We ran r2SCAN on Ni₂Ir (Immm) and found that its largest local moment is 0.86 Bohr magnetons, its magnetization is 0.79 T, its abs((N_↑ − N_↓)/(N_↑ + N_↓)) at E_F is 26 % and its FM stabilisation energy against the most favourable competing order is 56 meV per magnetic atom.
When Y₃NiGe₃ (C2/m) is calculated with r2SCAN, the formation enthalpy is -0.91 eV atom⁻¹.
When ZnGeAsP (I212121) is calculated with r2SCAN, the density is 4.78 g/cm³, the decomposition energy ΔE_d (compound minus competing phases) is 7 meV per atom and the cohesive energy is 3.15 eV atom⁻¹.
When BaCr₂O₄ (Pmmn) (temperature: 300) is calculated with Boltzmann equation in PET-OMat, on a structure that the potential relaxed and DFT didn't (remark: without scattering by spins), the mean phonon thermal conductivity κ_ph at 300 K from the Peierls-Boltzmann equation with a learned interatomic potential is 12.92 W/m-K, the largest eigenvalue of the κ_l tensor at 300 K (MLIP + BTE) is 16.98 W/m-K, the MLIP-BTE phonon thermal conductivity at 300 K, minimised over all directions is 5.31 W/m-K, the ratio of largest to smallest principal lattice thermal conductivity at 300 K from the phonon Boltzmann equation with a machine-learnt potential is 3.20, the MLIP-BTE average κ_lat at 300 K with no isotope scattering is 13.19 W/m-K and the κ_L along a at 300 K (MLIP, BTE) is 16.49 W/m-K.